Computed values

* ordered Cs₀.₅K₀.₅C [No. 62]: r²SCAN shear modulus μ 7.3 GPa, E-modulus 19.5 GPa, Poisson ratio (ν) 0.34, ρ 2.99 g/cc, incompressibility K 19.4 GPa, Ranganathan–Ostoja-Starzewski anisotropy index 0.22